As3La6Se2Te in No. 2 was studied in r2SCAN+D4, where its N(E) within ~0.4 eV of E_F equals 0.409 states/eV per atom. Nb6PdGa in Pm-3 was studied in HSEsol, where its N(E) within ~0.4 eV of E_F equals 1.046 states/eV per atom. Within AM05, a silver atom occupying a ruthenium lattice site (Ag_Ru) (14-fold site) in Al2NbRhRu2 in No. 99 (1 in 8) is found to have a N(E) within ~0.4 eV of E_F of 0.578 states/eV per atom. Within HSE, TiNi5 in Cmmm is found to have a N(E) within ~0.4 eV of E_F of 0.572 states/eV per atom. Al2CuIr in No. 67 was studied in SOGGA11, where its N(E) within ~0.4 eV of E_F equals 0.091 states/eV per atom. Within rVV10, a gallium atom occupying an aluminum lattice site (Ga_Al) (site 2 of 3) in Al5Co in No. 164 (1 in 20) is found to have a N(E) within ~0.4 eV of E_F of 0.524 states/eV per atom, a spin polarization ratio near the Fermi energy of -16.01 %, a total spin magnetic moment of the cell of 2.354 μ_B and a max. atomic spin moment m_s of 0.651 μ_B. An oxygen atom occupying a nitrogen lattice site (O_N) in Hf2InN in No. 166 (1 in 7) was studied in GGA-PBEsol, where its N(E) within ~0.4 eV of E_F equals 0.384 states/eV per atom. Within TASK, a zirconium atom occupying a niobium lattice site (Zr_Nb) in L12 NbRu3 (25% Zr) is found to have a N(E) within ~0.4 eV of E_F of 1.008 states/eV per atom.